Calculated properties

We ran r2SCAN on Si substituting for W at the (114)[1-10] symmetric tilt grain boundary in C11b WSi2 (substituting on the most compressed W site, one antisite atom per 0.82 nm²) (remark: not checked against measurements) and found that its E$_{seg}$ vs. substitutional solute in bulk WSi$_2$ (E$_{seg}$ < 0: segregation favored) is -0.89 eV.